Rh2O3(II)-type Al2O3(100) surface, 3.5-Å-thick slab by HSE → electron affinity 2.60 eV; vs expt.: Al2O3 (phase not stated): electron affinity 1.92 eV
cubic NbRu2Ti(110) surface (space group Fm-3m), 6.6-Å-thick slab by GGA-PBEsol (remark: doubtful) → density of states within about 0.2 eV of the Fermi level 0.742 states/eV per atom
orthorhombic Al3As2Sb(010) surface (space group Imm2), 6.3-Å-thick slab by GGA-PBE → surface energy 0.71 J/m2
trigonal GeSi4C (space group P3m1), As-on-Ge substitution, -2% biaxial strain in the (0001) plane (indexed on the ordered cell), 1 in 4 by PET-OMat-S (machine-learned potential) → substitution energy -0.10 eV
rhombohedral Cd4S2SeTe (space group R3m) by TASK → calculated widest gap near the Fermi level 1.221 eV, calculated gap between filled and empty levels 1.221 eV
rhombohedral ordered CdSe0.25Te0.75(11-20) surface (space group R3m), 4.6-Å-thick slab by GGA-PBE → mean distance to the nearest neighbour 2.724 Å, distance between the film's outermost nuclei 2.948 Å, shortest distance between two atoms 2.607 Å
HfIn (space group Pnma), (010) surface, 8.2 Å film by GGA-PBEsol → mean distance to the nearest neighbour 2.874 Å, distance between the film's outermost nuclei 6.790 Å, shortest distance between two atoms 2.796 Å
monoclinic InGaS3(010) surface (space group Cc), 6.7-Å-thick slab by AM05 → electron affinity 4.51 eV